Computed values

1. Al(iPr-amd) adsorbed on Al/Ni-terminated NiAl(110), iPr-amd: N,N'-diisopropylacetamidinate: rev-vdW-DF2 shortest bond from adsorbate Al to surface Ni 2.40 Å, shortest bond from adsorbate Al to surface Al 2.85 Å, Al-C bond length within the adsorbate 2.35 Å, longest C-C bond length within the adsorbate 1.53 Å, Al-N bond length within the adsorbate 1.93 Å, longest C-N bond length within the adsorbate 1.46 Å